DFT results

According to MACE-MPA-0+D3(BJ) (machine-learned potential), I at the Te position in wurtzite ZnTe (1 out of 18) has a substitutional energy of -0.44 eV. At the PET-OMat-S+D3(BJ) (machine-learned potential) level, Al substituting for Mg in KMgAs (P4/nmm) (1 in 8) shows a substitutional energy of 1.05 eV. According to r2SCAN+D3(BJ), P at the N position (site 6 of 6) in ordered In0.5Ga0.5N (Cm, no. 8) (1 out of 18) has a substitutional energy of 1.56 eV. According to DFT-PBEsol, In substituting for Mg (site 2 of 2) in Mg2Cd3Te5 (Cm) (1 in 6) has a substitutional energy of 1.79 eV. According to MACE-MPA-0 (machine-learned potential), Zn at the Co position in fluorite-type CoSi2 (Fm-3m, no. 225) (1 out of 8) has a substitutional energy of 3.22 eV. At the DFT-PBEsol level, Sb at the Co position in CoCr2O4 (I41/amd, no. 141) (1 out of 4) shows a substitutional energy of 1.70 eV. At the r2SCAN+D3(BJ) level, Sb at the S position (site 4 of 4) in ordered W0.5Mo0.5S2 (R3m, no. 160) (1 out of 16) shows a substitutional energy of 2.64 eV. At the DFT-PBEsol level, Ag substituting for Mg in CaMgNi4 (F-43m) (1 in 4) shows a substitutional energy of 0.65 eV. At the DFT (LDA) level, Ga at the Sn position in SnSi3CGe3 (Pmm2, no. 25) (1 out of 4) (remark: doubtful: it includes the strain energy of another functional's geometry) shows a substitutional energy of -0.77 eV. According to DFT (r2SCAN), Pb at the In position in Sc6In2CN (Fm-3m, no. 225) (1 out of 8) has a substitutional energy of 0.07 eV. At the MACE-MPA-0 (machine-learned potential) level, Pb at the Si position in LaAlSi (I41md, no. 109) (1 out of 10) shows a substitutional energy of 1.20 eV. According to DFT (r2SCAN), Te at the As position in Ba2Mn3As2O2 (I-4m2, no. 119) (1 out of 8) (remark: doubtful: it includes the strain energy of another functional's geometry) has a substitutional energy of 0.75 eV. At the PET-OMat-S (machine-learned potential) level, Sc at the Zr position in ordered Zr0.5Ti0.5Si2 (F222, no. 22) (1 out of 6) shows a substitutional energy of 0.41 eV. According to PW91, Nb substituting for W in double perovskite Ba2MgWO6 (Fm-3m) (1 in 4) (remark: doubtful: it includes the strain energy of another functional's geometry) has a substitutional energy of 0.47 eV. At the LAK level, Sr at the Ca position (5-fold site) in Ca4AlBi (P4mm, no. 99) (1 out of 16) (remark: doubtful: it includes the strain energy of another functional's geometry) shows a substitutional energy of -0.24 eV. According to DFT-PBEsol, vanadium at the Zr position in ordered Hf0.25Zr0.75C (Pm-3m, no. 221) (1 out of 12) has a substitutional energy of 1.82 eV. According to PET-OMat-S+D3(BJ) (machine-learned potential), As substituting for Se in MgZn2S2Se (P3m1) (under +1.5% of biaxial strain in the (0001) plane (on the ordered crystal's own axes), 1 in 4) has a substitutional energy of 2.03 eV. At the MACE-MPA-0 (machine-learned potential) level, Se at the P position (site 2 of 2) in ordered AlP0.75As0.25 (P-4m2, no. 115) (biaxial ε∥ = +1.5% on (001), doping level 1/12) shows a substitutional energy of -0.07 eV. According to AM05, Ga at the Li position in B1 LiH (1 out of 27) (remark: doubtful: it includes the strain energy of another functional's geometry) has a substitutional energy of 3.09 eV. At the r2SCAN+D3(BJ) level, N substituting for S in rock-salt SrS (Fm-3m) (1 in 27) (remark: doubtful: it includes the strain energy of another functional's geometry) shows a substitutional energy of 5.47 eV. At the r2SCAN+SOC level, C at the Ge position in ordered Sn0.25Si0.25Ge0.5 (P-4m2, no. 115) (1 out of 16) (remark: doubtful: it includes the strain energy of another functional's geometry) shows a substitutional energy of 1.83 eV. According to rev-vdW-DF2, In at the Sn position (8-fold site) in Sn2Ge2SeTe3 (Pm, no. 6) (1 out of 8) has a substitutional energy of 0.33 eV. According to PET-OMat-S (machine-learned potential), Zn substituting for Ga in Ag2Ga2TeSe3 (Fmm2) (1 in 8) has a substitutional energy of 0.05 eV. At the DFT-PBE level, Mg substituting for Li in LiZnN (F-43m) (1 in 16) (remark: doubtful) shows a substitutional energy of 1.14 eV.